With r2SCAN, we obtain for BaLa3Ag4 (P4/mmm) a plasma frequency ωp of 4.31 eV, a r.m.s. Fermi speed of 5.03 ×10⁵ m/s, a ρλ of 13.9 ×10⁻¹⁶ Ω m², a smallest intraband plasma frequency of 4.28 eV, a highest plasma frequency ωp in any direction of 4.38 eV and an electrical resistivity times electron mean free path (ρ·λ) for transport along the best axis of 13.7 ×10⁻¹⁶ Ω m².
Calculations on ordered Ba0.2Sr0.8FeO3 (P4/mmm) with r2SCAN+U yield an average Ba Bader charge of 1.58 e, an average Sr Bader charge of 1.64 e, an average Fe Bader charge of 1.96 e and an average O Bader charge of -1.19 e.
Calculations on Ru3Al2Si (Cmmm) with r2SCAN yield a B0 of 242 GPa.
With r2SCAN, we obtain for Ba3SrBi2O9 (P-3m1) a me* of 0.27 m_0.
Calculations on Li2CoI4 (I-42m) with HSE06 yield a calculated bandgap energy of 3.39 eV.
Calculations on Ta5Nb4In2 (C2/m) with r2SCAN yield an E_f of 0.02 eV/atom.
With r2SCAN+rVV10, we obtain for La2PTe (R-3m) a maximum ρλ over the transport axes of 35.4 ×10⁻¹⁶ Ω m².
Calculations on NiCuZn2 (Cmmm) with r2SCAN yield a Ni 3d PDOS at EF (states/eV/Ni atom) of 0.76, a Cu 3d PDOS at EF (states/eV/Cu atom) of 0.087 and a Zn 3d PDOS at EF (states/eV/Zn atom) of 0.009.